DFT results

Formula & Space group & Case & Method & Result \\
\hline
InBi2O3I3 & Pmmn, #59 & - & r2SCAN+rVV10 & enthalpy of formation -1.15 eV/atom \\
Tc2SrNaO6 & I-42m, #121 & double counting: following, kelvin: 600 & PBEsol+DMFT at 600 K, paramagnetic & paramagnetic DMFT band gap 0.0 eV; mass renormalisation factor within DMFT 2.4; Sommerfeld coefficient γ per formula unit from DMFT 34.9 mJ/(mol K²); max. long-lived local moment mz (DMFT, PM phase) 1.1 μ_B; largest equal-time local moment along one axis in DMFT 2.05 μ_B \\